At the DFT (r2SCAN) level, a (0001) slab of Ba$_{3}$Sc$_{4}$O$_{9}$ in R-3m (terminated by Sc over 3 O, from the bulk band edges) shows a conduction band minimum below the vacuum level of -1.68 eV.
At the DFT (r2SCAN) level, a (001) slab of Ti$_{3}$Mn$_{2}$Cu in P4/mmm (terminated by Ti over Mn, Ti and Mn and, on the other side, terminated by Cu over Ti) shows an average surface formation energy of 1.83 J/m² and a mean tensile surface stress averaged over in-plane directions of 3.6 N/m.
According to DFT (r2SCAN), a random solid solution of In$_{1.5}$Lu$_{0.5}$O$_{3}$ in Ia-3 has an enthalpy of formation of -2.33 eV atom⁻¹.
At the r2SCAN with HSE06 band edges level, the phosphorus self-interstitial (P$_{i}$) in chalcopyrite BeSiP$_{2}$ (in the growth that favours it most) (remark: further charges may be stable) shows a formation energy ΔE$_{f}$ with the Fermi level at the center of the bandgap of 3.88 eV.